Calculated properties

Q: What does DFT (PBEsol) give for monoclinic InGaO3 (+3% (001) biaxial strain, out-of-plane dimension fixed)?
A: The mean distance to the nearest neighbour is 1.927 Å, the shortest distance from O to its first shell of neighbours is 1.845 Å and the longest distance from O to its first shell of neighbours is 1.905 Å.